collision theory for hard spheres 5 Å across predicts that the ligand swap between (COD)Pt(CH3)2 and AlH(CH3)2 in the gas phase, forming (COD)PtH(CH3) + Al(CH3)3 (cod: 1,5-cyclooctadiene) (remark: not checked against measurements; no saddle was found, and the real rate may be far lower; one step's saddle wasn't found in DFT) has a decadic logarithm of an upper limit on the reaction rate constant in cm³ per molecule per second at 100 °C in the high-pressure limit of -9.5, a decadic logarithm of an upper limit on the reaction rate constant in cm³ per molecule per second at 200 °C in the high-pressure limit of -9.5, a decadic logarithm of an upper limit on the reaction rate constant in cm³ per molecule per second at 300 °C in the high-pressure limit of -9.4 and a decadic logarithm of an upper limit on the reaction rate constant in cm³ per molecule per second at 400 °C in the high-pressure limit of -9.4. collision-limit rate theory on CCSD(T)//ωB97X-D3(BJ) predicts that ZrH3Cl + BH3 → ZrH4 + BH2Cl (gas-phase ligand exchange) (remark: not checked against measurements; no saddle was found, and the real rate may be far lower; the pair may be trapped as a complex) has a decadic logarithm of an upper limit on the reaction rate constant in cm³ per molecule per second at 100 °C in the high-pressure limit of -27.9, a decadic logarithm of an upper limit on the reaction rate constant in cm³ per molecule per second at 200 °C in the high-pressure limit of -24.0, a decadic logarithm of an upper limit on the reaction rate constant in cm³ per molecule per second at 300 °C in the high-pressure limit of -21.4 and a decadic logarithm of an upper limit on the reaction rate constant in cm³ per molecule per second at 400 °C in the high-pressure limit of -19.6. collision theory for hard spheres 5 Å across predicts that the gas-phase reaction Ru(cyclo[CHCHCHCHN])(EtCp) + Si(O)(OSiH3)3 → Ru(cyclo[C(CHCH3)CHCHCHCH])(cyclo[CHCHCHCHN]) + Si(OH)(OSiH3)3 (second reactant: a molecular model of a non-bridging oxygen, which is an Si-O radical; surface modeled: silica) (remark: not checked against measurements; no saddle was found, and the real rate may be far lower) has a decadic logarithm of an upper limit on the reaction rate constant in cm³ per molecule per second at 100 °C in the high-pressure limit of -9.7, a decadic logarithm of an upper limit on the reaction rate constant in cm³ per molecule per second at 200 °C in the high-pressure limit of -9.6, a decadic logarithm of an upper limit on the reaction rate constant in cm³ per molecule per second at 300 °C in the high-pressure limit of -9.6 and a decadic logarithm of an upper limit on the reaction rate constant in cm³ per molecule per second at 400 °C in the high-pressure limit of -9.5. collision-limit rate theory on PW6B95-D3(BJ)//ωB97X-D3(BJ) gives the homogeneous gas-phase protolytic reaction between TiH3I and H2 producing TiH4 and HI (remark: the same calculation in ωB97M-V missed its lab check on rates; no saddle was found, and the real rate may be far lower) a decadic logarithm of an upper limit on the reaction rate constant in cm³ per molecule per second at 100 °C in the high-pressure limit of -35.5, a decadic logarithm of an upper limit on the reaction rate constant in cm³ per molecule per second at 200 °C in the high-pressure limit of -29.9, a decadic logarithm of an upper limit on the reaction rate constant in cm³ per molecule per second at 300 °C in the high-pressure limit of -26.3 and a decadic logarithm of an upper limit on the reaction rate constant in cm³ per molecule per second at 400 °C in the high-pressure limit of -23.7. collision-limit rate theory on PW6B95-D3(BJ)//ωB97X-D3(BJ) gives the homogeneous gas-phase protolytic reaction between In(CH3O)Cl2 and CH3OH producing In(CH3O)2Cl and HCl (remark: the same calculation in ωB97M-V missed its lab check on rates; no saddle was found, and the real rate may be far lower) a decadic logarithm of an upper limit on the reaction rate constant in cm³ per molecule per second at 100 °C in the high-pressure limit of -22.5, a decadic logarithm of an upper limit on the reaction rate constant in cm³ per molecule per second at 200 °C in the high-pressure limit of -19.9, a decadic logarithm of an upper limit on the reaction rate constant in cm³ per molecule per second at 300 °C in the high-pressure limit of -18.2 and a decadic logarithm of an upper limit on the reaction rate constant in cm³ per molecule per second at 400 °C in the high-pressure limit of -17.0. collision-limit rate theory on CCSD(T)//ωB97X-D3(BJ) gives TaH(CH3)3Cl + AlH3 → TaH2(CH3)3 + AlH2Cl (gas-phase ligand exchange) (remark: not checked against measurements; no saddle was found, and the real rate may be far lower; the pair may be trapped as a complex) a decadic logarithm of an upper limit on the reaction rate constant in cm³ per molecule per second at 100 °C in the high-pressure limit of -10.8, a decadic logarithm of an upper limit on the reaction rate constant in cm³ per molecule per second at 200 °C in the high-pressure limit of -10.2, a decadic logarithm of an upper limit on the reaction rate constant in cm³ per molecule per second at 300 °C in the high-pressure limit of -9.8 and a decadic logarithm of an upper limit on the reaction rate constant in cm³ per molecule per second at 400 °C in the high-pressure limit of -9.6.